We ran r2SCAN+rVV10 on the Sb₂Te (011̄2) surface in P3̄m1, no. 164 and found that its work function is 4.30 eV.

We ran r2SCAN+D4 on the (001) surface of HfCu in P4/nmm and found that its work function is 4.45 eV.

When the AgGa₃ (101̄4) surface in R3̄m, no. 166 is calculated with r2SCAN, the work function is 4.21 eV.

We ran r2SCAN on the (01-18) surface of Ru3OsSi4 in R-3m and found that its work function is 5.00 eV.

When the (10-17) surface of Hf4CN3 in R-3m is calculated with r2SCAN, the work function is 3.36 eV.

We ran r2SCAN on the cubic Laves phase Co₂Hf (311) surface and found that its work function is 4.24 eV.

When the (10-15) surface of Mg10N in P-3m1 is calculated with r2SCAN, the work function is 3.65 eV.

When the (110) surface of ScPtAs in F-43m is calculated with r2SCAN, the work function is 3.83 eV.

When the (11-20) surface of Zr5RuSb3 in P63/mcm is calculated with r2SCAN, the work function is 3.72 eV.

We ran PBEsol on the (211) surface of AuBe2 in I4/mmm and found that its work function is 4.89 eV.

We ran r2SCAN on the AsErPd₅ (001) surface in P4/mmm, no. 123 and found that its work function is 5.16 eV.

We ran r2SCAN on the AuGaMg (100) surface in P4/nmm, no. 129 and found that its work function is 4.27 eV.

We ran r2SCAN+rVV10 on the Mo₂Ti (112̄0) surface in P3̄m1, no. 164 and found that its work function is 4.56 eV.

When the V-phase AlSc₂Si₂ (201) surface is calculated with PBEsol, the work function is 4.08 eV.

When the NiSi₂Tb (100) surface in Cmcm, no. 63 (spin-paired calculation) is calculated with r2SCAN, the work function is 4.17 eV.

We ran r2SCAN on the GeN₄Zr₂ (100) surface in Fd3̄m, no. 227 and found that its work function is 4.74 eV.